crystal & symmetry & case & functional & cell volume per atom [A^3/atom] \\
\hline
trigonal InGa3TeSe3 & P3m1 & biaxial ε∥ = -0.8%, (0001) plane & PBE+D3(BJ) & 26.8 \\